Computed values

Within MACE-MPA-0 (machine-learned potential), a neutral vacant O site (VO) (site 1 of 3) in GeO5SrZr (C2/c) (32-atom cell, from the pure elements) is found to have a formation enthalpy of 5.5 eV.
Within SCAN+rVV10, a neutral O interstitial in Mg2BrI3 (Pm) (24-atom cell, from the pure elements) (remark: doubtful: it includes the strain energy of another functional's geometry) is found to have a formation enthalpy of -0.9 eV.